Computed values

non-crystalline AsSeS (atomic ratio As:Se:S = 39:21:40); r²SCAN+rVV10 (remark: a learned potential made the glass); mass density (ρ) 3.55 g/cc
amorphous Zn32Al31In28Sn9 oxide; r²SCAN+rVV10 (remark: a learned potential made the glass; this method failed its lab check; its conductivities tend to be low); harmonic (Allen-Feldman) thermal conductivity at 600 K 0.857 W/m·K